When In$_{2}$RhBa (Cmcm) is calculated with DFT-r2SCAN, the atomic volume is 26.1 Å3/atom.
When ZnTe (P$\bar{3}$m1) is calculated with r2SCAN+D3(BJ), the lattice parameter a is 4.268 Å and the cell length c is 7.151 Å.
When PrLi$_{3}$Sb$_{2}$ (P$\bar{3}$m1) is calculated with MS-B86bl, the magnetic moment is 0.34 μB per atom.
When a film with its surfaces parallel to the (10$\bar{1}$1) planes of SnFe (ca. 8 Å thick, outermost tin exchanged for indium) is calculated with DFT-r2SCAN (remark: doubtful), the vacuum work function is 4.37 eV.
When a neutral P vacancy (site 1 of 4) in P (Amm2) (24-atom cell, from the pure elements) is calculated with HSE06+D3(BJ) (remark: doubtful: it includes the strain energy of another functional's geometry), the E$_{f}$ is 1.22 eV.
When a (10$\bar{1}$1)-oriented surface of HfMgO$_{3}$ (R$\bar{3}$) (film thickness 4.4 Å) is calculated with DFT-HSE06, the ionization potential (IP) is 6.52 eV.
We ran r2SCAN+rVV10 on a neutral S vacancy (site 3 of 4) in WSTe (Cm) (24-atom cell) and found that its mean radial shift ⟨Δr⟩ of the defect's first neighbours (negative if inward) is -0.101 Å and its largest host-atom relaxation distance is 0.199 Å.
We ran DFT-r2SCAN on Au$_{2}$SrP (I$\bar{4}$m2) and found that its bulk modulus B is 80 GPa.
When vanadium incorporated on the Ta sublattice in TaHf$_{2}$S$_{4}$Te$_{2}$ (P3m1) (1 of 4 replaced) is calculated with PBEsol+DMFT, the largest long-lived d-shell local moment in the paramagnetic state is 2.686 μB and the max. d-shell μ$_{inst}$ is 2.953 μB.
We ran DFT-HSE06 on Cs$_{2}$GeCl$_{5}$Br (I4mm) and found that its lattice parameter a is 7.537 Å, its cell length c is 10.48 Å, its calculated density is 3.323 g/cm^3, its ⟨d$_{NN}$⟩ is 2.646 Å and its shortest interatomic distance is 2.297 Å.
When Ge incorporated on the Al sublattice (next to 3 P and 1 Sb) in Al$_{2}$Ga$_{2}$P$_{3}$Sb (P3m1) (with 25% germanium) is calculated with r2SCAN+D3(BJ) (remark: doubtful), the total spin magnetic moment of the cell is 0.281 μB and the maximum local spin moment is 0.097 μB.
When a neutral Sc vacancy defect (site 1 of 5) in Sc$_{5}$Y$_{3}$N$_{8}$ (Pm) (vs. pure elements, 32 atoms/cell) is calculated with DFT-PBEsol (remark: doubtful), the E$_{f}$ is 10.08 eV.
We ran MS-PBEl on Zn$_{4}$NiMg$_{5}$ (P4/mmm) and found that its electronic DOS in a window of about ±0.2 eV centered on the Fermi energy is 0.332 states/eV per atom.
We ran HSE06+D3 on a sheet of NaCN4H3O (Pmma) (1 layer) and found that its calculated smallest direct gap is 5.950 eV.
We ran r2SCAN+rVV10 on NiCO$_{5}$ (P1) (remark: doubtful: a missing or small moment may come from starting with too little spin, or none) and found that its lattice parameter a is 3.092 Å, its b lattice parameter is 4.427 Å and its cell length c is 5.663 Å.
We ran DFT-r2SCAN on NiCu$_{3}$Pt$_{3}$Co (C2) (remark: doubtful: the cell and its end members may not have kept one structure) and found that its energy of mixing ΔE$_{mix}$ (reference states: CoPt$_{3}$Ni$_{4}$ and CoPt$_{3}$Cu$_{4}$, both in space group Imm2) is 13.60 meV per atom.
We ran rVV10 on a two-dimensional crystal of GeTe (P3m1) (2 ML) and found that its calculated VBM–CBM gap is 0.71 eV. Experiment gives bulk GeTe (R3m) an optical gap of 0.8 eV (crystalline, approximate absorption edge, probably Burstein-shifted above the true gap).
When a (110)-oriented surface of AlCaSi (I4$_{1}$md) (film thickness 13.4 Å) is calculated with DFT-PBEsol, the vacuum work function is 3.67 eV.
We ran DFT-PBEsol on Bi incorporated on the Cu sublattice in CuPN$_{2}$ (I$\bar{4}$2d) (1 of 8 replaced) and found that its total spin magnetic moment of the cell is 0.076 μB and its maximum local spin moment is 0.017 μB.
We ran DFT-r2SCAN on Cu incorporated on the Ag sublattice (site 2 of 3) in Ag$_{5}$Pt (P$\bar{6}$m2) (1 of 20 replaced) and found that its lattice parameter a is 2.836 Å, its cell length c is 14.30 Å, its mean dopant-site bond length (CN = 12) is 2.842 Å and its lattice volume change on a per-atom basis is -1.269 %.
When a (10$\bar{1}$0)-oriented surface of CoNbP (P$\bar{6}$2m) (film thickness 15.6 Å) is calculated with PET-OMat-S (machine-learned potential), the surface energy σ is 2.26 J/m^2.
When GaZn$_{2}$Rh (P2$_{1}$/m) is calculated with TM, the electronic DOS in a window of about ±0.2 eV centered on the Fermi energy is 0.378 states/eV per atom.
We ran SCAN+rVV10 on CrAs$_{2}$ (Pnn2) and found that its maximum local spin moment is 2.594 μB.
When In15Ga9Te12As2Se10 (Cm) (close pair) is calculated with B3LYP (remark: doubtful: it includes the strain energy of another functional's geometry), the E$_{int}$ of the pair (< 0 for attraction) is -0.471 eV.
We ran optB88-vdW on Zr incorporated on the Sc sublattice (next to 3 Al, 4 Cu, 1 Ir and 6 Sc) in AlCu$_{2}$IrSc$_{4}$ (R$\bar{3}$m) (1 of 16 replaced) and found that its electronic DOS in a window of about ±0.4 eV centered on the Fermi energy is 0.643 states/eV per atom.
We ran DFT-PBEsol on a (11$\bar{2}$0)-oriented surface of Cu$_{3}$NiCo$_{2}$ (P3m1) (film thickness 7.4 Å) and found that its electronic DOS in a window of about ±0.2 eV centered on the Fermi energy is 1.000 states/eV per atom, its spin polarisation near the Fermi level is -65.08 % and its maximum local spin moment is 1.899 μB.
When a film with its surfaces parallel to the (100) planes of PdRhBaSb$_{2}$ (film thickness ~9 Å, plane indexed on the ordered lattice, Co replacing the outermost Rh atoms) is calculated with DFT-PBEsol, the electronic DOS in a window of about ±0.2 eV centered on the Fermi energy is 0.752 states/eV per atom, the spin polarisation near the Fermi level is -20.51 % and the maximum local spin moment is 0.847 μB.
When a (010)-oriented surface of CdMgTe$_{2}$ (C2/m) (film thickness 10.5 Å) is calculated with DFT (LDA) (remark: doubtful), the vacuum work function is 4.71 eV.
When a (10$\bar{1}$0)-oriented surface of Sn$_{2}$GaLa$_{6}$ (P$\bar{6}$2m) (film thickness 14.1 Å) is calculated with DFT-HSE06 (remark: doubtful: it includes the strain energy of another functional's geometry), the surface energy σ is 0.85 J/m^2.
When a (001)-oriented surface of PtY$_{3}$ (Pnma) (film thickness 16.1 Å) is calculated with DFT-r2SCAN, the calculated VBM–CBM gap is 0.00 eV.
When InAlPt$_{2}$Pd$_{4}$ (I4/mmm) is calculated with r2SCAN+D3(BJ), the calculated VBM–CBM gap is 0.00 eV.
We ran DFT-HSE06 on a film with its surfaces parallel to the (100) planes of AuPdSrAs$_{2}$ (film thickness ~9 Å, plane indexed on the ordered lattice, Ag replacing the outermost Au atoms) and found that its vacuum work function is 4.07 eV.